Al(MeCp)I2 adsorbed on Al-terminated D023-ZrAl3(110) / rev-vdW-DF2 (remark: this method missed its lab check; some starts fell apart, so it may be short-lived) / adsorption energy (negative if bound) -2.51 eV / formation energy (against Al(s), CH4(g), HI(g) and H2(g)) 1.82 eV
ZrCl4 on Si(111) whose top Si atoms each carry one F, molecular adsorbate, areal density 0.87 nm⁻² / r2SCAN+rVV10 (remark: not checked against measurements; an idealized termination; at best metastable, as a reacted form is lower in r2SCAN+rVV10) / adsorption energy (negative if bound) -0.37 eV
HCN adsorbate on the Al3Sc(111) slab with mixed Al–Sc termination and a pre-existing N adlayer of 12.1 atoms/nm², slab area 1.16 × 10⁻¹⁴ cm² per cell / r2SCAN+rVV10//rev-vdW-DF2 (remark: the same calculation in rev-vdW-DF2 missed its lab check on clean surfaces; the surface itself rearranges; the layer has a lower arrangement that the search missed; may include a further rebuilding of the surface) / adsorption energy (negative if bound) -3.41 eV / change in adsorption energy from the clean surface (positive if weaker) -1.47 eV
SiH2I2 adsorbed on Si-terminated PtSi(011) (axes b < a < c) precovered with 15.8 Si per nm², 1.58 nm² cell / r2SCAN+rVV10//rev-vdW-DF2 (remark: the same calculation in rev-vdW-DF2 missed its lab check on clean surfaces; the search may have missed a lower arrangement of the layer) / adsorption energy (negative if bound) -0.62 eV
CO2 adsorbate on a clean GaN(10-10) substrate, molecular adsorbate, areal density 1.01 nm⁻² / r2SCAN+rVV10 (remark: not checked against measurements) / adsorption energy (negative if bound) -1.82 eV
Zr(NEtMe)4 adsorbed on fluorinated bixbyite Y2O3(111), with 3.1 bridging F per nm², molecular adsorbate, areal density 0.52 nm⁻² / HSE06-D3//r2SCAN+rVV10 (remark: not checked against measurements) / adsorption energy (negative if bound) -2.70 eV
RuCp2 adsorbed on diamond(111), with one H on each top C atom, molecular adsorbate, areal density 1.14 nm⁻² / rev-vdW-DF2//r2SCAN+rVV10 (remark: not checked against measurements) / adsorption energy (negative if bound) -0.40 eV
Ru(acac)2(CO)2 adsorbed on Al-terminated RuAl(100) precovered with 1.9 acac per nm², 1.61 nm² cell, acac: acetylacetonate / optB88-vdW//rev-vdW-DF2 (remark: the same calculation in rev-vdW-DF2 missed its lab check on clean surfaces; an adsorbed state may be short-lived) / adsorption energy (negative if bound) -4.36 eV
N2 adsorbate on a clean GaAs(110) substrate, molecular adsorbate, areal density 0.74 nm⁻² / HSE06-D3//r2SCAN+rVV10 (remark: the same calculation in r2SCAN+rVV10 missed its lab check) / adsorption energy (negative if bound) -0.21 eV
MoH2Cp2 adsorbed on Mo/Si-terminated tetragonal MoSi2(110) / RPBE//rev-vdW-DF2 (remark: the same calculation in rev-vdW-DF2 missed its lab check) / adsorption energy (negative if bound) -0.80 eV / formation energy (against Mo(s), CH4(g) and H2(g)) 12.32 eV
Ag(111) with adsorbed PH3 and no other surface species or termination layer, molecular adsorbate, areal density 0.87 nm⁻² / r2SCAN+rVV10 (remark: this method missed its lab check) / adsorption energy (negative if bound) -0.61 eV
SiHCl3 adsorbed on I-precovered (5.9 nm⁻²) Si-terminated Mo3Si(110), slab area 1.35 × 10⁻¹⁴ cm² per cell / rev-vdW-DF2 (remark: this method missed its lab check on clean surfaces) / adsorption energy (negative if bound) -0.30 eV
CH3 adsorbed on Si-terminated NiSi2(111) precovered with 15.6 Ni per nm², 1.15 nm² cell / optB88-vdW//rev-vdW-DF2 (remark: the same calculation in rev-vdW-DF2 missed its lab check on clean surfaces) / adsorption energy (negative if bound) -1.78 eV / change in adsorption energy from the clean surface (positive if weaker) 0.91 eV
SiMe3Cl adsorbed on hydroxylated α-Al2O3(0001), with 5.1 terminal OH and 5.1 bridging OH per nm², molecular adsorbate, areal density 0.73 nm⁻² / r2SCAN+rVV10 (remark: not checked against measurements; at best metastable, as a reacted form is lower in r2SCAN+rVV10) / adsorption energy (negative if bound) -0.46 eV
BH3 on N(CH3)2/Mo(110) at a precoverage of 4.5 N(CH3)2/nm², slab area 1.12 × 10⁻¹⁴ cm² per cell / r2SCAN+rVV10//rev-vdW-DF2 (remark: the same calculation in rev-vdW-DF2 missed its lab check on clean surfaces; the layer rearranges into a higher form than its reference, and a lower one may exist) / adsorption energy (negative if bound) -2.53 eV / change in adsorption energy from the clean surface (positive if weaker) 0.65 eV
Co(CO)4/CoAl(110) adsorption system (Al/Co-terminated, 14.3 Al/nm² preadsorbed), slab area 0.91 × 10⁻¹⁴ cm² per cell / r2SCAN+rVV10//rev-vdW-DF2 (remark: the same calculation in rev-vdW-DF2 missed its lab check on clean surfaces; the slab's lower magnetic state isn't used) / adsorption energy (negative if bound) -2.45 eV
SiH2I2/CoSi(100) adsorption system (Co/Si-terminated, 20.5 Co/nm² preadsorbed), slab area 1.17 × 10⁻¹⁴ cm² per cell / rev-vdW-DF2 (remark: this method missed its lab check on clean surfaces; an adsorbed state may be short-lived; it may split as it lands) / adsorption energy (negative if bound) -1.47 eV
Hf(NEtMe)4 adsorbed on bare In0.5Ga0.5As(110), coverage 0.51 per nm², intact / HSE06-D3//r2SCAN+rVV10 (remark: the same calculation in r2SCAN+rVV10 missed its lab check; the alloy is an ordered stand-in) / adsorption energy (negative if bound) -2.11 eV
Ru(dmbd)(CO)3 adsorbed on Ru(10-15) precovered with 1.2 dmbd per nm², 1.69 nm² cell, dmbd: 2,3-dimethylbutadiene / optB88-vdW//rev-vdW-DF2 (remark: the same calculation in rev-vdW-DF2 missed its lab check on clean surfaces; an adsorbed state may be short-lived) / adsorption energy (negative if bound) -4.17 eV
Al(Me-amd)Cl2 adsorbed on Al/Cu-terminated θ-CuAl2(101), Me-amd: N,N'-dimethylacetamidinate / r2SCAN+rVV10//rev-vdW-DF2 (remark: the same calculation in rev-vdW-DF2 missed its lab check; some starts fell apart, so it may be short-lived) / adsorption energy (negative if bound) -1.80 eV / formation energy (against Al(s), CH4(g), NH3(g), HCl(g) and H2(g)) -0.41 eV
TiCpCl3 adsorbed on Al-terminated γ-TiAl(110) precovered with 5.8 C2H5 per nm², slab area 1.37 × 10⁻¹⁴ cm² per cell / RPBE//rev-vdW-DF2 (remark: the same calculation in rev-vdW-DF2 missed its lab check on clean surfaces; the surface itself rearranges; may include a further rebuilding of the surface) / adsorption energy (negative if bound) 0.30 eV
SiH2Cl2 adsorbed on Si-terminated MnP-type RhSi(011) (axes b < a < c) precovered with 12.6 Si per nm², slab area 1.58 × 10⁻¹⁴ cm² per cell / r2SCAN+rVV10//rev-vdW-DF2 (remark: the same calculation in rev-vdW-DF2 missed its lab check on clean surfaces; the search may have missed a lower arrangement of the layer) / adsorption energy (negative if bound) -0.42 eV
NH3 adsorbed on Ir(111) precovered with 6.8 CN per nm², 1.03 nm² cell / optB88-vdW//rev-vdW-DF2 (remark: the same calculation in rev-vdW-DF2 missed its lab check on clean surfaces; the search may have missed a lower arrangement of the layer) / adsorption energy (negative if bound) -2.18 eV / change in adsorption energy from the clean surface (positive if weaker) -0.90 eV
Hf(NMe2)4 adsorbed on fluorinated anatase TiO2(001), with 4.7 terminal F per nm², molecular adsorbate, areal density 0.78 nm⁻² / r2SCAN+rVV10 (remark: not checked against measurements; the real surface's reconstruction is left out; at best metastable, as a reacted form is lower in r2SCAN+rVV10) / adsorption energy (negative if bound) -3.09 eV